Computed values

formula, symmetry, system, functional, remark, result, experiment
FeAsO4, P3121, -, r²SCAN+U, -, shear modulus μ 15 GPa; modulus of elasticity in tension 37 GPa, -
Sm2IrB3, #191, -, r²SCAN, 4f moments left out, total magnetic moment per atom 0.00 μB per atom, -
Hf2W3Al, R-3m, (10-17) surface, r²SCAN, -, E_surf 2.60 J/m2, -
Lu4Ta12O35S, #1, -, r²SCANh, -, theoretical band-gap energy 3.28 eV, -
AgAl3, #221, -, r²SCAN+rVV10, -, crystal density 4.79 g/cm^3; atomisation energy per atom 3.52 eV/atom; electronic DOS g(EF) 0.318 per eV per atom, -
GaAl2Te3, #36, -, r²SCAN+D4, -, heat of formation -0.44 eV/atom, -
BaAu3Ga4(101), #123, -, r²SCAN, -, E_surf 0.80 J/m2, -
Ti3O4, P1, -, r²SCAN+U, -, shear modulus μ 81 GPa; modulus of elasticity in tension 204 GPa, -
Y3W2SbO12, #3, -, r²SCAN, -, electronic contribution to the dielectric constant from r2SCAN 5.28, -
AlCr2O5, Cmcm, (023) surface, r²SCAN, -, work function 5.33 eV, -
TiNbTe4, #63, -, "a learned potential, on a structure that the potential relaxed and DFT didn't", -, "V_MLIP (MLIP-relaxed geometry, not DFT-relaxed) 26.38 Å³ per atom; MLFF formation energy E_form of the MLFF-optimised structure without DFT re-optimisation -0.630 eV/atom; MLP-predicted formation energy with respect to competing phases for a structure relaxed by the MLP only, without DFT 48 meV per atom", -
SrLaCdNbO6(012), #4, -, r²SCAN, -, E_surf 1.18 J/m2, -
BaSn(PO4)2, C2/m, -, HSE06, -, theoretical band-gap energy 5.95 eV, "optical gap 3.65 eV (UV absorption edge, UV-Vis absorption)"
Ta2AlC MAX phase(10-10), #194, -, r²SCAN, -, work function 4.02 eV, -
BiHf17Ti6O48, #8, -, r²SCAN, -, total magnetic moment per atom 0.00 μB per atom, -
CaCu2, #74, -, r²SCAN, -, average volume per atom 18.2 Å³ per atom, -
Li4SrMg4, I4/mmm, (110) surface, r²SCAN, -, E_surf 0.45 J/m2, -
V3Ge2C2, #194, spin-restricted, r²SCAN, -, heat of formation -0.41 eV/atom, -
RaBa3SrO(O2)4, P4/nmm, -, HSE06, -, theoretical smallest direct gap 3.78 eV, -
GaSbO4, Pnc2, -, r²SCAN+rVV10, -, shear modulus μ 107 GPa; modulus of elasticity in tension 277 GPa, -
RuAsTe, P21/c, -, r²SCAN+rVV10, -, average volume per atom 19.7 Å³ per atom, -
zirconium diarsenide(110), #129, -, r²SCAN, -, E_surf 0.94 J/m2, -
CuSiAsS, #156, -, HSE06, -, theoretical band-gap energy 1.01 eV, -
Sc4Zr5C8, P-1, -, r²SCAN, -, shear modulus μ 121 GPa; modulus of elasticity in tension 289 GPa, -
mercury thiogallate, #82, -, HSE06+D3, -, heat of formation -0.69 eV/atom, -
GaAlSe3, #160, -, r²SCAN+rVV10, -, average volume per atom 22.8 Å³ per atom, -
Mg2HfTe4, #91, -, HSE06, -, theoretical smallest direct gap 1.05 eV, -
TaSbO5, #9, -, r²SCAN, -, crystal density 7.72 g/cm^3; energy relative to the most stable decomposition products -18 meV per atom; atomisation energy per atom 5.80 eV/atom, -
In2GeTe6(10-1), #15, -, r²SCAN+rVV10, -, E_surf 0.17 J/m2, -
silicon dioxide, #72, -, "r²SCAN (on a learned potential's structures, which DFT didn't relax again where its forces were small, with any size correction from that potential's own relaxations)", -, interstitial Cu migration barrier along the lowest-energy path 0.25 eV, -
ScIr2Al, Fm-3m, (100) surface, r²SCAN, -, work function 3.96 eV, -
Ca2Cu2Al, Immm, (110) surface, r²SCAN, -, E_surf 0.78 J/m2, -